First-principles data

Zr$_2$WTi$_2$C$_5$ in R-3m, rhombohedral, P incorporated on the C sublattice (next to 6 Ti), 1 out of 20
functional: HSE06
ΔE$_{sub}$: 0.39 eV

Ba$_2$SrTaO$_6$ in P2$_1$/c, monoclinic, K incorporated on the Sr sublattice, 1 out of 4
functional: r²SCAN+SOC
remark: doubtful: it includes the strain energy of another functional's geometry
ΔE$_{sub}$: 5.25 eV

La3SnO3 in P-1, As substituting for O (site 3 of 3), 1 in 12
functional: HSE06
ΔE$_{sub}$: 4.22 eV

Al$_8$As$_3$Sb$_5$ in Pm, monoclinic, Bi incorporated on the Sb sublattice (site 2 of 4), 1 out of 20
functional: HSE06
ΔE$_{sub}$: 0.58 eV

cubic In$_2$Ge$_2$O$_7$, Sr incorporated on the In sublattice, 1 out of 8
functional: HSE06
remark: doubtful: the cell isn't fully relaxed
ΔE$_{sub}$: -0.30 eV

Hg$_2$Zn$_4$S$_3$Se$_3$ in P1, triclinic, Al incorporated on the Zn sublattice (site 2 of 4), 1 out of 8
functional: optB88-vdW
remark: doubtful: it includes the strain energy of another functional's geometry
ΔE$_{sub}$: 0.09 eV

Zn$_3$S$_2$Se in P3m1, trigonal, Bi incorporated on the Se sublattice, 1 out of 4
functional: LDA
remark: doubtful: it includes the strain energy of another functional's geometry
ΔE$_{sub}$: 3.16 eV

cubic Hf$_3$N$_4$, Rh incorporated on the Hf sublattice, 1 out of 12
functional: optB88-vdW
remark: doubtful: it includes the strain energy of another functional's geometry
ΔE$_{sub}$: 6.76 eV

La$_6$Sb$_2$AsTe$_3$ in P-1, triclinic, K incorporated on the La sublattice (next to 2 As, 1 Sb and 3 Te), 1 out of 18
functional: GGA-PBEsol
ΔE$_{sub}$: 1.60 eV

Ba2NiSbO6 in Fm-3m, Si substituting for Sb, 1 in 4
functional: r²SCAN
remark: doubtful
ΔE$_{sub}$: -0.98 eV

CaAl2O4 in P21/m, Sc substituting for Ca, 1 in 4
functional: PET-OMat-S (machine-learned potential)
ΔE$_{sub}$: 1.45 eV

D0c Pt$_3$Al, Ga incorporated on the Al sublattice, 1 out of 8
functional: optB88-vdW
remark: doubtful: it includes the strain energy of another functional's geometry
ΔE$_{sub}$: 1.11 eV